{"compound": "PdSeO4", "space_group": "C2/c", "method": "r2SCAN shifted to the HSE06 gap", "n(0)": 1.93, "high-frequency dielectric constant": 3.73, "refractive index at 589 nm": 2.00, "birefringence Δn at long wavelengths": 0.187, "optical anisotropy Δn (589 nm)": 0.207, "νd": 17}
{"compound": "WAlGe", "space_group": "P3_212", "method": "DFT-r2SCAN", "optical reflectivity R at 450 nm [%]": 46, "optical reflectivity R at 550 nm [%]": 44, "optical reflectivity R at 633 nm [%]": 46, "optical reflectivity R at 650 nm [%]": 46}